Simulation summary

Zr5MnSb2 (I4/mcm) | SevenNet-0 (machine-learned potential) (remark: without LO-TO splitting) | highest zone-center phonon: 208 cm⁻¹
Ca3STe2 (P6_3/mmc, #194) | DFT-PBEsol (remark: without LO-TO splitting) | highest zone-center phonon: 278 cm⁻¹
Y3Pd2 (P4/mbm) | MEAM (force field) (remark: without LO-TO splitting) | highest zone-center phonon: 195 cm⁻¹
TaMo6 (I4/mmm) | EAM (force field) (remark: without LO-TO splitting) | highest zone-center phonon: 241 cm⁻¹
Ga2Al2PSb3 (Cm) | PET-MAD-S 1.6 (machine-learned potential) (remark: without LO-TO splitting) | highest zone-center phonon: 355 cm⁻¹
ScSb5Se6Te3 (Cm, #8) | PET-OMAD-S+D3(BJ) (machine-learned potential) (remark: without LO-TO splitting) | highest zone-center phonon: 236 cm⁻¹
CsSnSbBr6 (P312) | PET-OMAD-S (machine-learned potential) (remark: without LO-TO splitting) | highest zone-center phonon: 170 cm⁻¹
KAg2PSe4 (I-42m, #121) | PET-OMat-S+D3(BJ) (machine-learned potential) (remark: without LO-TO splitting) | highest zone-center phonon: 399 cm⁻¹
HfTiSi4 (F222, #22) | DFT-PBEsol (remark: without LO-TO splitting) | highest zone-center phonon: 405 cm⁻¹
Sc4SiPS2 (I-4m2, #119) | MACE-MPA-0 (machine-learned potential) (remark: without LO-TO splitting) | highest zone-center phonon: 347 cm⁻¹
TiNi4 (I4/m, #87) | MEAM (force field) (remark: without LO-TO splitting) | highest zone-center phonon: 303 cm⁻¹
W2Pt3Pd (Pmm2, #25) | PET-OMAD-S (machine-learned potential) (remark: without LO-TO splitting) | highest zone-center phonon: 210 cm⁻¹